MnWSi2 [Amm2] was studied in PET-OMat-S (machine-learned potential) (remark: without LO-TO splitting), where its highest zone-center phonon equals 513 cm-1. Within DFT (PBE), a nanosheet of SnSe (+2.25% biaxial strain in its plane) (remark: without LO-TO splitting) is found to have a highest zone-center phonon of 198 cm-1. Within PET-MAD-S 1.6 (machine-learned potential), Ge9Si2C5 [Pm] (remark: without LO-TO splitting) is found to have a highest zone-center phonon of 1429 cm-1. Ca4BiAs [I4mm] (at 0.5 GPa) was studied in PET-OMAD-S (machine-learned potential) (remark: without LO-TO splitting), where its highest zone-center phonon equals 230 cm-1. KYAg8 [C2/m] was studied in PET-OMAD-S (machine-learned potential) (remark: without LO-TO splitting), where its highest zone-center phonon equals 184 cm-1. ScGaAl2N4 [Pm] was studied in DFT (PBEsol) (remark: without LO-TO splitting), where its highest zone-center phonon equals 740 cm-1. Within PBE+D3(BJ), TaMoSe4 [P-6m2] (+3% biaxial strain in the (0001) plane, other dimensions held) (remark: without LO-TO splitting) is found to have a highest zone-center phonon of 320 cm-1. A nanosheet of AuBr (+1% biaxial strain in its plane) was studied in SevenNet-l3i5 (machine-learned potential) (remark: doubtful: it relaxed to a cell whose proportions differ from the given one's by over 8%; without LO-TO splitting), where its highest zone-center phonon equals 216 cm-1.